Simulation summary

When Mg1 Ni2 P1 in Pnma is calculated with r2SCAN, the elastic shear modulus is 68 GPa and the Young's modulus E is 178 GPa.

When P-3m1 BaMg2Bi2(0001) on P63/mmc WS2(0001) is calculated with r2SCAN+rVV10 with HSE06 band edges, the valence band offset Ev(BaMg₂Bi₂) − Ev(WS₂) is 1.70 eV and the conduction band offset Ec(BaMg₂Bi₂) − Ec(WS₂) is 0.765 eV.

When P63/mmc La(0001) on R3m MoS2(0001) is calculated with r2SCAN+rVV10, the shortest interfacial contact distance is 2.89 Å and the potential step due to the interface dipole is -1.43 eV.

We ran r2SCAN+rVV10 on the inverse perovskite Ti₃InN(100)/cubic GaSb(110) interface and found that its shortest interfacial contact distance is 2.58 Å and its potential step due to the interface dipole is -0.789 eV.

When the rhombohedral Ba₂PCl(0001)/rhombohedral Al₂O₃(0001) interface is calculated with r2SCAN+rVV10, the separation work is 0.726 J/m², the shortest interfacial contact distance is 2.14 Å and the potential step due to the interface dipole is 1.44 eV.

We ran r2SCAN+rVV10 on the cubic CsF(100)/tetragonal K₂UO₄(001) interface and found that its separation work is 0.538 J/m², its shortest interfacial contact distance is 2.65 Å and its potential step due to the interface dipole is -0.346 eV.

When I4/mcm Ta5Si3(110) on P3221 SiO2(01-11), fit 2 is calculated with r2SCAN+rVV10 with HSE06 band edges (remark: this method failed a lab check: a barrier's change between two metals on one substrate), the φBn is 3.16 eV and the φBp is 4.70 eV.

When the 2D heterostructure PtSSe/Mo₀.₇₅W₀.₂₅Se₂ is calculated with HSE06 with r2SCAN's spin-orbit shift, the calculated energy gap of Mo₀.₇₅W₀.₂₅Se₂ is 1.78 eV and the calculated energy gap of PtSSe is 2.11 eV.

We ran r2SCAN on Mn1 Ni12 Sb3 in P4/mmm and found that its D_calc is 9.53 g/cc, its E_compound − E_competing phases is 28 meV per atom, its cohesive energy Ec is 4.29 eV per atom and its Fermi-level density of states is 0.60 per eV per atom.

We ran r2SCAN+rVV10 on the trigonal Ti₂O(011̄1)/tetragonal MgAs₄(100) interface, coincidence cell 2 and found that its shortest interfacial contact distance is 2.37 Å and its potential step due to the interface dipole is -0.852 eV.

We ran r2SCAN+rVV10 with HSE06 band edges on Fm-3m Au(110) on R-3m SrZrN2(10-14) (remark: this method failed a lab check: a barrier's change between two metals on one substrate) and found that its φBn is 0.556 eV and its φBp is 0.591 eV.

We ran r2SCAN on In₂AsP(001) covered by TiSi and found that its interfacial energy is 0.552 J/m².